the gas-phase ligand exchange BBr(CH3)2 + Al(CH3)3 → B(CH3)3 + Al(CH3)2Br by ωB97X-D3(BJ) → reaction entropy at 298 K and 1 bar -6.6 J/(mol K), zero-point contribution to the reaction enthalpy 4.1 kJ/mol
gas-phase ligand exchange Rh(cod)Cp + Al(CH3)3 → Rh(CH3)(cod) + Al(CH3)2Cp, cod: 1,5-cyclooctadiene by ωB97X-D3(BJ) → reaction entropy at 298 K and 1 bar 15.4 J/(mol K)
vapor-phase conversion of RhH(PF3)3 into RhH2I(PF3)3 via HI oxidative addition by ωB97X-D3(BJ) → reaction entropy at 298 K and 1 bar -169.2 J/(mol K), zero-point contribution to the reaction enthalpy 14.2 kJ/mol
reaction of Hf(CH3O)2Cl2 with CH3OH to form Hf(CH3O)3Cl and HCl in the gas phase by ωB97X-D3(BJ) → reaction entropy at 298 K and 1 bar -12.1 J/(mol K), zero-point contribution to the reaction enthalpy -12.0 kJ/mol
vapor-phase conversion of IrH(PF3)3 into IrH2(NH2)(PF3)3 via NH3 oxidative addition by ωB97X-D3(BJ) (remark: a species has a lower, rearranged form; the path may end in a higher isomer of the product; a species is a high-lying triplet, not what would really form) → reaction entropy at 298 K and 1 bar -141.0 J/(mol K), zero-point contribution to the reaction enthalpy -4.3 kJ/mol
the gas-phase protolysis GeCl4 + (CH3)2NNH2 → GeCl3NHN(CH3)2 + HCl by ωB97X-D3(BJ) → reaction entropy at 298 K and 1 bar -10.6 J/(mol K), zero-point contribution to the reaction enthalpy -13.1 kJ/mol
reaction of Al(CH3)3 with PH3 to form Al(CH3)2(PH2) and CH4 in the gas phase by ωB97X-D3(BJ) → reaction entropy at 298 K and 1 bar 0.6 J/(mol K), zero-point contribution to the reaction enthalpy 7.7 kJ/mol
gas-phase addition Mo((CH3)3CN)2(N(CH3)2)2 + CH3OH -> Mo((CH3)3CNH)((CH3)3CN)(N(CH3)2)2(CH3O) by ωB97X-D3(BJ) → reaction entropy at 298 K and 1 bar -213.9 J/(mol K), zero-point contribution to the reaction enthalpy 15.2 kJ/mol